compound	system	functional	remark	¹⁷O QCC (C_Q) [MHz]	η (EFG)
amorphous InGaZnO4 (cooled at 270 K/ps)	O atom (bonded to 2 Ga and 1 Zn at 1.83 to 2.03 Å), defect-free, quenched sample 8	r2SCAN	such values missed their lab check; a learned potential made the glass	4.25	0.71